DFT results

WRh₂O₇ (P2₁) | r2SCAN+rVV10 (remark: the magnetic order is undecided) | net magnetization: 0.17 μB/atom
ZnNi₅ (Pmmn) | r²SCAN | net magnetization: 0.47 μB/atom
K4(OCN)Br3 (Pnma) | SCAN | net magnetization: 0.00 μB/atom
NiFeEr₂C₂ (P4₂/mmc) | r²SCAN (remark: 4f moments left out) | net magnetization: 0.00 μB/atom